Computed values

We ran PBE on a (110)-oriented L10 NiFe surface in P4/mmm (8.7 Å slab) and found that its total magnetic moment per atom is 1.72 μ_B/atom.
In experiments on CoFe (CsCl type (B2), Pm-3m), the saturation moment per atom is 2.35 μB (atomically ordered). We ran LDA on intermetallic CoFe in R-3m and found that its total magnetic moment per atom is 2.31 μ_B/atom.